formula  space group  system  method  result  observed
FeB2O4  I-4  -  r2SCAN+U  largest atom-resolved magnetic moment 3.44 Bohr magnetons; net magnetization 0.00 T; magnetic energy difference ΔE = E_other − EFM (lowest-energy other order) -13.7 meV per magnetic atom  -
CoMnO₃(OH)  No. 11  -  r²SCAN  ΔEf -1.5 eV per atom  -
Sr₃PbS₄  No. 221  -  PBE  V/N 28 Å³/atom  -
MgNiF6  R-3  compare: mixture  RPBE  V_RPBE 12.79 Å³/atom; RPBE formation energy -2.108 eV per atom  -
AgBiTe2  R3m  -  r2SCAN+rVV10  ρ 7.51 g/cm³; E_compound − E_competing phases 29 meV/atom; E_coh 2.85 eV per atom  AgBiTe2 (phase not stated): density = 8.14 g/cm³ (X-ray density)
CoAlSe₂  No. 122  -  r²SCAN  ρ 4.66 g/cm³; E_compound − E_competing phases 127 meV/atom; E_coh 3.92 eV per atom  -
NaZn₄As₃  No. 166  -  r2SCAN+rVV10  ρ 5.33 g/cm³; E_compound − E_competing phases -15 meV/atom; E_coh 2.47 eV per atom  -
NaMnTe2  Pc  -  HSE06  computed band gap 0.0 eV  -